{"compound": "amorphous SiO2 with 4.1 F per nm²", "system": "etch step (*O)3SiF + HF(g) + NH3(g) → (*O)2SiF2 + *OH + NH3(g) (HF breaking the Si-O back bond, with NH3 as the proton's relay), at the Si that starts bonded to F at 1.56, O at 1.61, O at 1.62 and O at 1.64 Å, whose 1.64 Å bond breaks, 1.45 nm² cell", "method": "r2SCAN+rVV10", "remark": "this method missed its lab check on barriers; one patch of a glass that a learned potential made; one site of one small amorphous model; the surface is metastable, as it has a lower form", "intrinsic activation barrier (referenced to the adsorbed reactants) [eV]": 0.46, "transition state energy E_TS referenced to the free reactants [eV]": -0.95, "transition-state energy relative to the adsorbed products [eV]": 1.12, "largest forward energy span between any two states of the reaction profile, including desorption [eV]": 0.84}
{"compound": "clean Ge(001)-(2×1) apart from the reaction site", "system": "reaction GeH2* → GeH* + H* (decomposition of an adsorbed fragment; the group's H moves to a surface Ge atom that is bonded to its site) bridging neighbouring atoms of two dimers in one row (Ge and Ge), surface supercell of 2.56 nm²", "method": "HSE06-D3(BJ)//r2SCAN+rVV10", "remark": "r2SCAN+rVV10 missed its lab check on barriers; other bonds change too; the surface rearranged as it relaxed", "reaction barrier [eV]": 0.39, "energy barrier of the reverse step [eV]": 0.91}